Calculated properties

Measurements on GaSb (cubic, F-43m) find a zone-centre LO phonon of 7.19 THz. According to r²SCAN+rVV10 and r²SCAN, wurtzite gallium antimonide has a wavenumber of the most intense infrared band of 227 cm⁻¹, an integrated molar absorption coefficient of the strongest IR band of 112 km/mol, a total infrared absorption intensity of 178 km/mol and a highest polar longitudinal optical phonon frequency of 235 cm⁻¹.
At the DFT-r2SCAN level, AlNb3(AsO4)6 in R3 shows a wavenumber of the most intense infrared band of 758 cm⁻¹, an integrated molar absorption coefficient of the strongest IR band of 9373 km/mol, a total infrared absorption intensity of 43709 km/mol and a highest polar longitudinal optical phonon frequency of 1050 cm⁻¹.
At the r²SCAN+rVV10 and r²SCAN level, ZnCdTeSe in R3m, no. 160 shows a wavenumber of the most intense infrared band of 155 cm⁻¹, an integrated molar absorption coefficient of the strongest IR band of 385 km/mol, a total infrared absorption intensity of 636 km/mol and a highest polar longitudinal optical phonon frequency of 212 cm⁻¹.
At the DFT-r2SCAN level, Hg2BaO2Cl2 in P4/mbm, no. 127 shows a wavenumber of the most intense infrared band of 520 cm⁻¹, an integrated molar absorption coefficient of the strongest IR band of 975 km/mol, a total infrared absorption intensity of 1997 km/mol and a highest polar longitudinal optical phonon frequency of 560 cm⁻¹.
According to DFT-r2SCAN, RbScSe2O6 in P6_3mc, no. 186 has a wavenumber of the most intense infrared band of 682 cm⁻¹, an integrated molar absorption coefficient of the strongest IR band of 2520 km/mol, a total infrared absorption intensity of 7768 km/mol and a highest polar longitudinal optical phonon frequency of 918 cm⁻¹.
At the DFT-r2SCAN level, VMg2BiO6 in Cmcm, no. 63 shows a wavenumber of the most intense infrared band of 755 cm⁻¹, an integrated molar absorption coefficient of the strongest IR band of 1272 km/mol, a total infrared absorption intensity of 7186 km/mol and a highest polar longitudinal optical phonon frequency of 983 cm⁻¹.
At the r²SCAN+rVV10 and r²SCAN level, RbInS2 in I4/mcm shows a wavenumber of the most intense infrared band of 253 cm⁻¹, an integrated molar absorption coefficient of the strongest IR band of 472 km/mol, a total infrared absorption intensity of 951 km/mol and a highest polar longitudinal optical phonon frequency of 326 cm⁻¹.
At the r²SCAN and HSE06 level, gadolinium pyrosilicate in P2_1/c, no. 14 shows a wavenumber of the most intense infrared band of 871 cm⁻¹, an integrated molar absorption coefficient of the strongest IR band of 777 km/mol, a total infrared absorption intensity of 8401 km/mol and a highest polar longitudinal optical phonon frequency of 1061 cm⁻¹.